SrAg2GeS4 in I222
functional: EV93
onset energy of strong light absorption (abs. coeff. 10/μm): 2.852 eV
reflectivity at 589 nm: 21.54 %
index of refraction n for 589 nm light: 2.732
k (589 nm): 0.012
index of refraction n for 193 nm light: 2.210
k (193 nm): 1.681